First-principles data

| Crystal | Symmetry | Case | Theory | Remark | Result | expt. |
|---|---|---|---|---|---|---|
| gas-phase dissociative electron attachment e⁻ + LaMeCl2 → LaCl2 + CH3⁻ | - | - | CCSD(T)//ωB97X-D3(BJ) | not checked against measurements | thermodynamic energy threshold E_thr at 0 K 2.71 eV | - |
| alpha-GeSe | - | La_Ge defect, μi = μi(pure element) for every species | r2SCAN+rVV10 with HSE06 band edges | not converged with the cell's size; not checked against measurements | defect formation energy E^f for a mid-gap Fermi level -4.32 eV; defect charge state q (EF at midgap) 1 e | - |
| (2×2)-O_fcc/Ir(111) at θ_O = 0.25 | - | N atom (bonded to 2 H and N, and to Ir of the surface) of intact adsorbed N2H4, at a coverage of 0.98/nm² | r2SCAN ΔSCF on r2SCAN+rVV10 geometries | not checked against measurements | ΔBE(N 1s) vs. N bonded to 2 H and N in N₂H₄(g) after adding Φ of the adsorbate-free surface 0.33 eV; nitrogen 1s binding energy shift excluding final-state relaxation (measured from N with 2 H and one N as bonded neighbours in N₂H₄ vapour, aligned to the vacuum level by adding the adsorbate-free work function) 3.84 eV; core-hole screening contribution to the N 1s XPS shift from N coordinated to 2 H and N in N₂H₄ vapor with the pre-adsorption surface work function added -3.51 eV | - |
| aniline adsorbed on bare CoSi2(111), ending in a Si-Co-Si trilayer | - | molecular adsorbate, areal density 0.91 nm⁻² | vdW-DF2 | not checked against measurements | adsorption energy, defined as E(adsorbate/surface) − E(surface) − E(free adsorbate) -0.65 eV | - |
| gas-phase reaction W(NtBu)2(OiPr)2 → W(NtBu)2(OH)(OiPr) + propene | - | - | r2SCAN-D4//PBE0-D3(BJ) | not checked against measurements | 298 K reaction enthalpy 76.6 kJ mol⁻¹ | - |
| underdense amorphous InGaZnO₄ of density 4.75 g/cm³ | - | Zn atom (bonded to 4 O; to 5 O without the defect; 2.53 Å from the defect) at interstitial H (charge -1; as a hydroxyl; nearest metals In at 2.5 Å, Zn at 2.5 Å, In at 2.8 Å, Ga at 2.9 Å and In at 3.0 Å) | r2SCAN | not checked against measurements; a learned potential made the glass; metals trap two of the electrons, and in HSE06 such forms are almost never as stable as charge +1; without the cell's charged background, about 0.2 eV higher per unit of positive charge; with the core hole its sign may differ | ΔEB(Zn 1s, initial state) with respect to the pristine-film Zn average 0.24 eV; initial-state Zn 1s core-level shift (CLS) from the same atom's binding energy in the pristine structure -0.05 eV | - |
| gas-phase electron-impact dissociative ionization ReO₂F₃ + e⁻ → F⁺ + ReO₂F₂ + 2e⁻ | - | - | PBE0-D3(BJ)//ωB97X-D3(BJ) | not checked against measurements | thermodynamic energy threshold E_thr at 0 K 21.48 eV | - |
| bare NiAl(110) | - | C atom (bonded to 2 H, N and C; one of 2 alike) of intact adsorbed HNEt2, coverage 1.08 per nm² | r2SCAN ΔSCF on r2SCAN+rVV10 geometries | its lab check passed, but had no case like this; the hole is probably overscreened in this small cell | binding energy Eb of the carbon 1s level with respect to the Fermi energy after calibration to one experimental line 286.01 eV | - |
| one Cr atom on free-standing graphene with a 21.8° tilt boundary of pentagons and heptagons | - | where it lands | r2SCAN+rVV10 | this method missed its lab check | out-of-plane distance from the centre plane of the sheet 1.63 Å | - |
| (001) SrTiO₃/BaTiO₃ perovskite SL | - | 1 and 1 cation planes in turn, stress-free, space group Cm | PBEsol | not checked against measurements | min. optical phonon freq. at Γ (40 atoms/cell, no NAC) 93 cm-1; max. optical phonon freq. at Γ (40-atom cell, no NAC) 801 cm-1 | - |
| (110)-oriented Mo surface | Im3̄m | reconstruction not included | r2SCAN+rVV10 on rescaled PBEsol geometries | not checked against measurements | specific surface energy 3.36 J/m^2 | Mo (Im-3m): mean surface energy 1.96 J/m² (solid at melting point) |
| single-silanol-terminated (101) surface of α-cristobalite SiO₂ with a hydroxyl density of 4.9 nm⁻² | - | etch step (*O)2TiF2 + HF(g) → (*O)TiF3 + *OH (HF breaking the Ti-O back bond; once the site has reacted with 1 HF; Ti in place of the reacting Si atom; the site also has a dative bond to *OH), 1.63 nm² slab model | rev-vdW-DF2//r2SCAN+rVV10 | not checked against measurements | initial-state adsorption energy Ead (negative for binding) -0.66 eV; E(product) − E(separated reactants) -0.39 eV | - |
| wurtzite AlN:C,O (2.08% C and 2.08% O on an anion-site basis) | - | Al₄₈CN₄₆O periodic cell, no epitaxial constraint, relaxed lattice | r2SCAN | - | open-circuit LA velocity along c, vL^D 10.82 km/s | - |
| N₂ molecule at an interstitial site in amorphous InGaZnO with an In:Ga:Zn ratio of 1:1:2 | - | charge 0, as an N2 molecule, with N bonded to no metal, and N bonded to Zn at 2.49 Å | r2SCAN | a learned potential made the glass | d(N–N) 1.098 Å; harmonic wavenumber of the highest localised defect vibration (host immobilised) 2331 cm-1; Bader charge averaged over those N atoms -0.07 e | - |
| Cl substituted for W at the (211) twin boundary of C11b-type WSi₂ | - | solute concentration at the boundary of 1 atom/0.85 nm² | PBEsol | not checked against measurements | Rice-Wang change in cleavage work per impurity atom (negative when embrittling), impurity at its minimum-energy site on either cleaved surface -4.89 eV | - |
| H-covered 4H-SiC(0001) | - | reaction SiH3(g) + H* → SiH4(g) (abstraction by a radical) at a surface Si atom, 0.98 nm² cell | r2SCAN+rVV10 | - | TS distance between the Si and H atoms that become bonded 1.83 Å; TS bond length of the Si–H bond that is cleaved 1.71 Å; lower bound on the magnitude of the imaginary frequency at the transition state 773 cm-1 | - |